Computed values

ωB97M-V//PBE0-D3(BJ) predicts that the gas-phase reaction MoO2Br2 → MoO2Br + Br has a BDE at 298 K of 329.2 kJ mol⁻¹, a G(products) − G(reactants) at 298 K and 1 bar of 285 kJ mol⁻¹, a G(products) − G(reactants) at 500 K and 1 bar of 255 kJ mol⁻¹ and a G(products) − G(reactants) at 700 K and 1 bar of 225 kJ mol⁻¹. CCSD(T)//PBE0-D3(BJ) predicts that the gas-phase reaction Ti(NH2)(OMe)3 → Ti(NH2)(OMe)2 + OMe (remark: not checked against measurements) has a BDE at 298 K of 401.8 kJ mol⁻¹. ωB97M(2)//PBE0-D3(BJ) gives the gas-phase reaction TiF3(OH) → TiF3 + OH (remark: not checked against measurements) a BDE at 298 K of 445.6 kJ mol⁻¹. CCSD(T)//PBE0-D3(BJ) gives the gas-phase reaction ScCp2(iPr) → ScCp2 + iPr (remark: not checked against measurements) a BDE at 298 K of 243.1 kJ mol⁻¹. r²SCAN-D4//PBE0-D3(BJ) predicts that the gas-phase reaction ZnCl(OEt) → ZnCl + OEt (remark: not checked against measurements) has a BDE at 298 K of 323.5 kJ mol⁻¹. ωB97M(2)//PBE0-D3(BJ) gives the gas-phase reaction Si(allyl)(OMe)3 → Si(OMe)3 + allyl (remark: not checked against measurements) a BDE at 298 K of 343.3 kJ mol⁻¹. CCSD(T)//PBE0-D3(BJ) gives the gas-phase reaction Rh(EtCp)(CO)2 → Rh(EtCp)(CO) + CO (remark: not checked against measurements; a ground state's spin is unsure) a BDE at 298 K of 222.5 kJ mol⁻¹. r²SCAN-D4//PBE0-D3(BJ) gives the gas-phase reaction SiMe3(OEt) → SiMe2(OEt) + Me a BDE at 298 K of 359.8 kJ mol⁻¹. PBE0-D3(BJ) gives the gas-phase reaction InH2Br → InHBr + H (remark: not checked against measurements) a BDE at 298 K of 274.5 kJ mol⁻¹ and a reaction entropy at a temperature of 298 K and a pressure of 1 bar of 119 J/(mol K). ωB97M(2)//PBE0-D3(BJ) gives the gas-phase reaction W(NtBu)2H2 → W(NtBu)2H + H (remark: not checked against measurements) a BDE at 298 K of 342.6 kJ mol⁻¹. r²SCAN-D4//PBE0-D3(BJ) gives the gas-phase reaction B(OtBu)3 → B(OtBu)2 + OtBu (remark: not checked against measurements) a BDE at 298 K of 518.0 kJ mol⁻¹. ωB97M(2)//PBE0-D3(BJ) predicts that the gas-phase reaction AlCl2(OMe) → AlCl2 + OMe (remark: not checked against measurements) has a BDE at 298 K of 469.2 kJ mol⁻¹. PBE0-D3(BJ) gives the gas-phase reaction TiHCl3 → TiCl3 + H (remark: not checked against measurements) a BDE at 298 K of 198.5 kJ mol⁻¹ and a reaction entropy at a temperature of 298 K and a pressure of 1 bar of 112 J/(mol K). r²SCAN-D4//PBE0-D3(BJ) predicts that the gas-phase reaction SiF3(OCH2CF3) → SiF3 + OCH2CF3 (remark: not checked against measurements) has a BDE at 298 K of 488.9 kJ mol⁻¹. r²SCAN-D4//PBE0-D3(BJ) gives the gas-phase reaction Ir(allyl)(chd) → Ir(chd) + allyl (chd: 1,3-cyclohexadiene) (remark: not checked against measurements) a BDE at 298 K of 378.2 kJ mol⁻¹. ωB97M(2)//PBE0-D3(BJ) gives the gas-phase reaction SiF3(hfac) → SiF3 + hfac (hfac: hexafluoroacetylacetonato) (remark: not checked against measurements) a BDE at 298 K of 450.3 kJ mol⁻¹.